Computed values

Task: estimate the PET-OMat-S (machine-learned potential) result for monoclinic Hf₂TaNb₂CN₄ (Cm) (remark: doubtful: the cell and its end members may not have kept one structure).
Answer: mixing energy relative to Hf₂Nb₃CN₄ and Hf₂Ta₃CN₄ in the Cm structure -9.579 meV/atom